ordered Cs0.75K0.25Cl0.5I0.5 (I4/mmm) was studied in GGA-PBEsol, where its elastic Debye temperature θD equals 117.4 K.

Within r2SCAN+D3(BJ), Na2HF (P4/mmm) is found to have an elastic Debye temperature θD of 521.3 K.

InGaAlAs3 (Pm) was studied in PET-OMat-S+D3(BJ) (machine-learned potential), where its elastic Debye temperature θD equals 293.1 K.

Within PET-MAD-S 1.6+D3(BJ) (machine-learned potential), Sc4Ga3AlN8 (Cm) is found to have an elastic Debye temperature θD of 793.1 K.

Zr3TaC4 (Pm-3m) was studied in GGA-PBEsol, where its elastic Debye temperature θD equals 674.9 K.

Ag3NbO4 (C2/c) was studied in PET-OMat-S (machine-learned potential) (remark: doubtful: it relaxed to a cell whose proportions differ from the given one's by over 8%), where its elastic Debye temperature θD equals 183.4 K.

Within MACE-MPA-0 (machine-learned potential), β-SiC is found to have an elastic Debye temperature θD of 1064 K. Experiment gives it a Debye temperature of 1200 K (3C, quoted as acoustic-phonon Debye temperature, approximate).

Cd4Te3Se (P-43m) was studied in GGA-PBE, where its elastic Debye temperature θD equals 161.9 K.

ordered Sn0.5Si0.25Ge0.25 (Imm2) was studied in GGA-PBE (remark: doubtful), where its elastic Debye temperature θD equals 275.0 K.

Within EAM (force field), Al3Cu (Pm-3m) is found to have an elastic Debye temperature θD of 578.1 K.

Mg3SbAs (Cmme) was studied in GGA-PBEsol, where its elastic Debye temperature θD equals 297.1 K.

Within MACE-MPA-0 (machine-learned potential), GaAl2N3 (Cmc2_1) is found to have an elastic Debye temperature θD of 756.6 K.